Simulation summary

* Ga2ZnPt2 in P4/mbm, #127: DFT (r2SCAN) enthalpy of formation -0.52 eV atom⁻¹
* CuTi3 in P4/mmm, #123: PET-OMat-S (machine-learned potential) enthalpy of formation -0.07 eV atom⁻¹